DFT results

## TmYBi$_2$ [I4$_1$/amd]
DFT (r2SCAN) results
crystal density: 9.08 g cm⁻³
decomposition energy (negative if stable): 2 meV/atom
density of states at the Fermi level: 0.11 per eV per atom

## NiPd$_2$Si$_6$ [P$\bar{3}$m1]
DFT (r2SCAN) results
crystal density: 5.41 g cm⁻³
decomposition energy (negative if stable): 153 meV/atom
cohesive energy of the solid: 4.73 eV atom⁻¹
density of states at the Fermi level: 0.29 per eV per atom

## Re$_2$AlB$_2$ [Cmmm]
DFT (r2SCAN) results
crystal density: 13.23 g cm⁻³
decomposition energy (negative if stable): 167 meV/atom
cohesive energy of the solid: 6.46 eV atom⁻¹
density of states at the Fermi level: 0.27 per eV per atom

## hafnium nitride iodide (HfNI) [Pmmn]
DFT (r2SCAN) results
crystal density: 7.14 g cm⁻³
decomposition energy (negative if stable): -128 meV/atom
cohesive energy of the solid: 5.79 eV atom⁻¹